DFT results

When the loss of one H atom from adsorbed H2O to the Cu(111) surface, leaving OH* and H* is calculated with non-spin-polarized r2SCAN+rVV10//rev-vdW-DF2 (remark: the same calculation in rev-vdW-DF2 missed its lab check; these minima needn't be the lowest), the forward barrier from the local minimum just before the transition state is 1.175 eV and the reverse barrier from the local minimum just after the transition state is 1.312 eV.